formula	system	method	remark	result	observed
ZnO(0001) covered by MoSi2	-	r²SCAN with HSE06 band edges	this method failed its lab check	electron barrier -0.99 eV; hole barrier 3.49 eV	-
TiSi2(111) [Fddd]/Li2PdO2(001) Schottky contact	-	r²SCAN+rVV10 with HSE06 band edges	this method failed a lab check: a barrier's change between two metals on one substrate	electron barrier 0.85 eV; hole barrier 2.40 eV	-
O-terminated diamond(001) covered by ScRe2	-	r²SCAN with HSE06 band edges	this method failed its lab check	electron barrier 3.44 eV; hole barrier 1.85 eV	-
4H-SiC(000-1) covered by BePd	-	r²SCAN with HSE06 band edges	this method failed its lab check	electron barrier 1.16 eV; hole barrier 1.98 eV	-
Mg(0001) bonded to 4H-type SiC(10−10)	-	r²SCAN+rVV10 with HSE06 band edges	-	electron barrier 1.54 eV	Mg on SiC (6H): Schottky barrier for electrons 0.3 eV (n-type, Si-face, I-V)
YB2 on ZnO(10-10)	-	r²SCAN with HSE06 band edges	this method failed its lab check	electron barrier -0.38 eV; hole barrier 2.88 eV	-
3C-SiC(001) covered by Nb3Au	-	r²SCAN with HSE06 band edges	this method failed its lab check	electron barrier 0.69 eV; hole barrier 1.53 eV	-
La on AlGaN2(10-10)	-	r²SCAN with HSE06 band edges	this method failed its lab check	electron barrier 1.62 eV; hole barrier 2.56 eV	-
AlP(110) covered by Sr	-	r²SCAN with HSE06 band edges	this method failed a lab check: a barrier's change between two contacts on one III–V crystal; this method failed a lab check: a barrier's change between two nitrides or other such compounds on Si or Ge	electron barrier 0.30 eV; hole barrier 1.96 eV	-
α-Ga2O3(11-20) covered by ScB2	-	r²SCAN with HSE06 band edges	this method failed its lab check	electron barrier 0.39 eV; hole barrier 4.24 eV	-
BAs(001) covered by V3Sb	-	r²SCAN with HSE06 band edges	this method failed its lab check	electron barrier 1.11 eV; hole barrier 0.65 eV	-
Ge in place of Ga at the interface of Pt(311) on GaN(10-10)	2.02×10¹⁴ per cm²	HSE06	a lone dopant may differ; an idealized interface; the same calculation in r2SCAN failed its lab check on Si and Ge	electron barrier 1.54 eV; hole barrier 1.65 eV	-
monoclinic MoTe2(001)/Cu2SiS3(010) Schottky contact	-	r²SCAN+rVV10 with HSE06 band edges	this method failed a lab check: a barrier's change between two metals on one substrate	electron barrier 1.24 eV; hole barrier 1.27 eV	-
cubic TaN(100)/polar orthorhombic ZrO2(100) Schottky contact	-	r²SCAN+rVV10 with HSE06 band edges	this method failed a lab check: a barrier's change between two metals on one substrate	electron barrier 1.00 eV; hole barrier 4.50 eV	-
Zn(0001) bonded to quartz-type SiO2(0001)	-	r²SCAN+rVV10 with HSE06 band edges	-	electron barrier 2.36 eV	-
RhTe(10-11)/As2Se3(010) Schottky contact	-	r²SCAN+rVV10 with HSE06 band edges	this method failed a lab check: a barrier's change between two metals on one substrate	electron barrier 0.90 eV; hole barrier 1.06 eV	-